At the DD-r²SCAN level, Al on Ga's site next to Be on Ga's site in wurtzite GaN (P63mc) (net spin 1 μB at charge 0 and 0 μB at charge -1) (remark: such values missed their lab check) shows an effective phonon energy (charge 0, along the 0/-1 configuration coordinate) of 38 meV, a relaxation energy (charge -1, from the geometry of charge 0) of 1.21 eV, a Huang Rhys factor (charge -1, from the geometry of charge 0) of 23, an effective phonon energy (charge -1, along the 0/-1 configuration coordinate) of 50 meV and an emission width at 0 K (electron capture at charge 0) of 0.45 eV.

At the r2SCAN level, F in an interstitial position (F_i) in alpha-quartz O2Si (overall spin moment 0 μB when the defect charge is +1, 1 μB when it is 0, metastable arrangement when it is +1) (remark: the same atoms are lower as another defect; one vibration describes it poorly; one charge would lose its carrier to a band; such values missed their lab check) shows an effective phonon energy (charge +1, along the +1/0 configuration coordinate) of 29 meV, a Huang Rhys factor (charge 0, from the geometry of charge +1) of 170, an effective phonon energy (charge 0, along the +1/0 configuration coordinate) of 29 meV and an emission width at 0 K (electron capture at charge +1) of 0.91 eV.

According to HISS, Fe on Ti's site in rutile TiO2 (P42/mnm) (net spin 3 μB at charge +1 and 4 μB at charge 0) (remark: one charge is never the lowest (negative U); the spin is unsure; depends on the cell's size; such values missed their lab check) has an effective phonon energy (charge +1, along the +1/0 configuration coordinate) of 36 meV, a relaxation energy (charge 0, from the geometry of charge +1) of 1.36 eV, a Huang Rhys factor (charge 0, from the geometry of charge +1) of 29, an effective phonon energy (charge 0, along the +1/0 configuration coordinate) of 43 meV and an emission width at 0 K (electron capture at charge +1) of 0.64 eV.

At the r2SCAN level, a Ba-for-Zr substitution (BaZr) in monoclinic O2Zr (P2_1/c, no. 14) (total magnetic moment 1 μB for q = +1 and 0 μB for q = 0) (remark: the same atoms are lower as another defect; such values missed their lab check) shows an effective phonon energy (charge +1, along the +1/0 configuration coordinate) of 30 meV, a relaxation energy (charge 0, from the geometry of charge +1) of 1.22 eV, a Huang Rhys factor (charge 0, from the geometry of charge +1) of 29, an effective phonon energy (charge 0, along the +1/0 configuration coordinate) of 37 meV and an emission width at 0 K (electron capture at charge +1) of 0.61 eV.

At the r2SCAN level, a Cu-for-Y substitution (CuY) in bixbyite O3Y2 (Y site type: 6 × O at mean 2.28 Å, spin polarization 2 μB at q = +2 and 1 μB at q = +1) (remark: the same atoms are lower as another defect; the spin is unsure; one charge would lose its carrier to a band; such values missed their lab check) shows an effective phonon energy (charge +2, along the +2/+1 configuration coordinate) of 24 meV, a relaxation energy (charge +1, from the geometry of charge +2) of 0.79 eV, a Huang Rhys factor (charge +1, from the geometry of charge +2) of 18, an effective phonon energy (charge +1, along the +2/+1 configuration coordinate) of 35 meV and an emission width at 0 K (electron capture at charge +2) of 0.46 eV.

At the HSE06 level, the complex formed by an O vacancy and a Hf vacancy (VO–VHf) in monoclinic HfO2 (P2_1/c, no. 14) (O site with 3 Hf ligands, mean bond length 2.08 Å, net spin moment 0 μB when the charge is 0 and 1 μB when it is -1, metastable geometry at charge 0) (remark: one charge is never the lowest (negative U); one vibration describes it poorly; such values missed their lab check) shows an effective phonon energy (charge 0, along the 0/-1 configuration coordinate) of 84 meV, a Huang Rhys factor (charge -1, from the geometry of charge 0) of 120 and an effective phonon energy (charge -1, along the 0/-1 configuration coordinate) of 32 meV.

According to r2SCAN, the complex formed by a N vacancy and a Hf-for-Si substitution (VN–HfSi) in β-N4Si3 (N site with 3 Si ligands, mean bond length 1.73 Å, net spin moment 0 μB when the charge is +3 and 1 μB when it is +2, metastable geometry at charge +2) (remark: one charge is never the lowest (negative U); one vibration describes it poorly; one charge would lose its carrier to a band; such values missed their lab check) has an effective phonon energy (charge +3, along the +3/+2 configuration coordinate) of 26 meV, a Huang Rhys factor (charge +2, from the geometry of charge +3) of 44, an effective phonon energy (charge +2, along the +3/+2 configuration coordinate) of 38 meV and an emission width at 0 K (electron capture at charge +3) of 0.49 eV.